First-principles data

| compound | space group | functional | formation energy [eV per atom] |
|---|---|---|---|
| SrIn2Se4 | Fddd | r2SCAN+rVV10 | -1.21 |